DFT results

According to HSE06 + transition-state theory with r2SCAN prefactors, H_i in a-In-Ga-Sn-O (In:Ga:Sn = 4:1:1) (155-atom cell, configuration 1) (remark: a learned potential made the glass; the activation energy is too high, to judge by measurements) has a log10 of the defect's diffusivity in cm²/s (charge +1, at 100 °C) of -19.5, a log10 of the defect's diffusivity in cm²/s (charge +1, at 200 °C) of -15.8, a log10 of the defect's diffusivity in cm²/s (charge +1, at 300 °C) of -13.4 and a log10 of the defect's diffusivity in cm²/s (charge +1, at 400 °C) of -11.7.